Computed values

Crystal; Space group; Theory; Remark; Result
iron vanadium oxide Fe4V3O12; P1; r²SCAN+U; -; E_form -1.97 eV/atom
Zr2MnCo2Ga intermetallic; R-3m; r²SCAN; the magnetic order is undecided; magnetic moment per atom 0.08 μ_B/atom
rubidium copper palladium chloride Rb2CuPdCl5; P4/mmm; r²SCAN; -; "shear modulus 12 GPa; modulus of elasticity 31 GPa"
rubidium potassium chloride Rb2K7Cl11; P2/m; PET-MAD, harmonic (on a structure that the potential relaxed and DFT didn't); -; "MLIP-predicted lowest ω_opt(Γ) (< 0 if imaginary) -27 cm⁻¹; highest Γ-point phonon frequency without LO-TO splitting (machine-learning potential) 388 cm⁻¹; minimum phonon frequency over cell-doubling q-points with a machine-learned interatomic potential (negative values denote imaginary frequencies) -33 cm⁻¹; imaginary soft-mode frequency from an ML potential (most negative value, 0 if none) -33 cm⁻¹; highest phonon wavenumber calculated with a machine-learning force field 388 cm⁻¹"
strontium tantalum oxide Sr4Ta2O9; P-3m1; r²SCAN; -; magnetic moment per atom 0.00 μ_B/atom
LiScAl2 intermetallic; F-43m; GGA-PBE; -; "calculated density 2.56 g/cm^3; cohesive energy E_c 3.34 eV/atom; total density of states (TDOS) at E_F 0.37 per eV per atom"
CoAuTe4; P2/m; r²SCAN; -; mean atomic volume 26.3 Å3/atom
rubidium niobium oxide RbNbO3; P4mm; r²SCANh; -; "computed direct gap E_g^dir 3.94 eV; calculated density 4.66 g/cm^3; decomposition energy ΔE_d (compound minus competing phases) 22 meV per atom"